Simulation summary

the reaction Ru(C6H6)* + O* → Ru* + cyclo[CH(O)CHCHCHCHCH]* on Ru(10-11) was studied in optB88-vdW//rev-vdW-DF2 (remark: the same calculation in rev-vdW-DF2 missed its lab check; the saddle is only one stage's, and another may be higher; DFT didn't follow the whole path), where its activation barrier from the separately adsorbed reactants equals 2.14 eV.